Within r2SCAN+rVV10, ZnSnSbP in Cc, No. 9 is found to have a shortest Zn–P distance of 2.36 angstrom, a shortest Sn–P distance of 2.54 angstrom and a shortest Zn–Sb distance of 2.63 angstrom.